Q: What does HISS give for an O vacancy with added Cl near the interface of amorphous SiO2 on amorphous InGaZnO4 (model 2) (1.3 Å into the amorphous InGaZnO4 from interface 2) (remark: one site in one model; a lower structure may be missing; not checked against measurements)?
A: The passivation reaction energy referenced to Cl2 molecules, with the Fermi level at mid-gap of amorphous InGaZnO4 (negative = exothermic) is -0.62 eV and the DFT reaction energy of HCl passivation with 1/2 H2 by-product, E_F at mid-gap in amorphous InGaZnO4 (negative values exothermic) is 0.40 eV.